DFT results

At the r2SCAN meta-GGA level, NiCo3As3S5 [R3] shows a shortest S–S bond length of 2.18 angstrom, a nearest-neighbour bond length d(As–S) of 2.28 angstrom, a nearest-neighbour bond length d(Co–S) of 2.28 angstrom and a nearest-neighbour bond length d(Ni–S) of 2.32 angstrom. According to r2SCAN+rVV10, PdSeBr2 [P-1] has a nearest-neighbour bond length d(Se–Br) of 2.39 angstrom, a nearest-neighbour bond length d(Pd–Se) of 2.41 angstrom and a nearest-neighbour bond length d(Pd–Br) of 2.53 angstrom. At the r2SCAN meta-GGA level, the Ti-Nb-Rh compound Ti2NbRh3 [P4/mmm] shows a n(Ti 3d) per atom summed over filled states of 2.8, a centroid of the occupied Ti 3d PDOS (EF = 0) of -2.93 eV, a n(Nb 4d) per atom summed over filled states of 4.1, a centroid of the occupied Nb 4d PDOS (EF = 0) of -2.41 eV, a n(Rh 4d) per atom summed over filled states of 8.3 and a centroid of the occupied Rh 4d PDOS (EF = 0) of -3.53 eV. At the r2SCAN meta-GGA level, SrCa3La2Sb2O12 [P1] shows an elastic constant C11 of 220 GPa, an elastic constant C12 of 107 GPa, an elastic constant C13 of 85.8 GPa, an elastic constant C22 of 217 GPa, an elastic constant C23 of 80.3 GPa and an elastic constant C33 of 219 GPa.